Fe2CuNi5 (Pmmm)
functional: PW91
total magnetic moment per atom: 1.11 μB per atom